r2SCAN on r2SCAN+rVV10 geometries run on t-ZrO2 (101) slab in vacuum (P42/nmc, 3 cation layers), indexed to lattice parameters 3.6, 3.6 and 5.2 Å, clean slab with relaxed in-plane lattice vectors, areas of the bulk-truncated slab (remark: not checked against measurements; the film left that phase as it relaxed, and what it became depends on the search) finished: surface excess energy per unit area relative to the parent crystal, averaged over both sides = 1.024 J m⁻², ΔE vs. bulk monoclinic (P21/c) = 564.1 meV per cation, absolute vacuum-level difference between the two surfaces = 0.00 eV
LDA on r2SCAN+rVV10 geometries run on vacuum-separated HfO2 (101) slab containing 3 cation layers and constructed from the monoclinic structure (space group P21/c), nothing adsorbed on either face (remark: not checked against measurements; the film left that phase as it relaxed, and what it became depends on the search) finished: surface excess energy per unit area relative to the parent crystal, averaged over both sides = 1.774 J m⁻², ΔE vs. bulk monoclinic (P21/c) = 1506.9 meV per cation, absolute vacuum-level difference between the two surfaces = 0.00 eV